| compound | space group | functional | remark | result |
|---|---|---|---|---|
| RuFe3Al4 | #123 | PBEsol+SOC | - | density of states within about 0.2 eV of the Fermi level 1.005 states/eV per atom; largest spin moment on one atom 0.770 μB; largest orbital moment on one atom, in size 0.048 μB |
| YbAs | #225 | DFT-HSE06 | - | density of states within about 0.2 eV of the Fermi level 0.975 states/eV per atom; mean Fermi velocity 4.968 10⁵ m/s |
| ScMn2Sn2 | #139 | DFT-r2SCAN | not the ground state | density of states within about 0.2 eV of the Fermi level 0.592 states/eV per atom; spin polarisation near the Fermi level -54.21 %; largest spin moment on one atom 3.923 μB |
| WTaSe4 | #35 | rev-vdW-DF2 | - | density of states within about 0.2 eV of the Fermi level 0.522 states/eV per atom |